Calculated properties

LDA run on tetragonal Ca2CuZn4Ge3 (P-4m2), neutral Cu self-interstitial, 30-atom simulation cell finished: density of states within about 0.4 eV of the Fermi level = 0.248 states/eV per atom
vdW-DF2 run on PrZn3P3 (P63/mmc) finished: density of states within about 0.4 eV of the Fermi level = 0.669 states/eV per atom, spin polarisation near the Fermi level = 93.32 %, largest spin moment on one atom = 1.932 μB
optPBE-vdW run on tetragonal Sr2Ag4SnGe3 (P-4m2) finished: density of states within about 0.4 eV of the Fermi level = 0.425 states/eV per atom
optB86b-vdW run on tetragonal Rh14CuAl (P4/mmm) finished: density of states within about 0.4 eV of the Fermi level = 1.313 states/eV per atom